{"compound": "Ta2O5-TiO2 glass (molar ratio 86.9:13.1)", "method": "r²SCAN+rVV10", "remark": "a learned potential made the glass", "ρ [g cm⁻³]": 7.240, "modulus of elasticity in tension [GPa]": 89.3, "mean coordination of the cations": 5.61, "average bond length d_avg [Å]": 1.957, "formation energy E_f [eV per atom]": -3.03}
{"compound": "Se85Sb15 glass", "method": "r²SCAN+rVV10", "remark": "a learned potential made the glass", "ρ [g cm⁻³]": 4.580, "modulus of elasticity in tension [GPa]": 13.5, "average bond length d_avg [Å]": 2.482, "formation energy E_f [eV per atom]": 0.00193}
{"compound": "amorphous Hf77Al12La11 oxynitride with 24% N", "method": "r²SCAN+rVV10", "remark": "a learned potential made the glass", "ρ [g cm⁻³]": 8.693, "modulus of elasticity in tension [GPa]": 153, "mean coordination of the cations": 5.93, "average bond length d_avg [Å]": 2.141, "formation energy E_f [eV per atom]": -3.17}
{"compound": "Te64Sb25Ga11 glass", "method": "r²SCAN+rVV10", "remark": "a learned potential made the glass", "ρ [g cm⁻³]": 5.666, "modulus of elasticity in tension [GPa]": 20.9, "mean number of nearest neighbours": 2.75, "average bond length d_avg [Å]": 2.813, "formation energy E_f [eV per atom]": -0.0730}